[WC] hexagonal TiNbAlC in P-6m2, #187, +1.6% biaxial strain in the (0001) plane: density of states within about 0.2 eV of the Fermi energy = 0.367 states/eV per atom
[GGA-PBE] rhombohedral HfZrCN in R3m, #160: density of states within about 0.2 eV of the Fermi energy = 0.244 states/eV per atom, average Fermi velocity = 8.354 10⁵ m/s
[LAK] hexagonal Sc2MoN2O2 in P-6m2, #187: density of states within about 0.2 eV of the Fermi energy = 0.427 states/eV per atom
[GGA-PBEsol] rhombohedral Mn2VNbO6 in R3, #146 (remark: not the ground state; doubtful): density of states within about 0.2 eV of the Fermi energy = 0.785 states/eV per atom, spin polarization P close to the Fermi level = -1.05 %